bromellite (BeO), As_O center by DD-RSH-CAM => distance from the As atom to its nearest neighbour, Be (charge 0) 2.00 Å, displacement of the As atom from the lattice site (charge 0) 0.07 Å, distance from the As atom to its nearest neighbour, Be (charge -1) 1.97 Å, displacement of the As atom from the lattice site (charge -1) 0.01 Å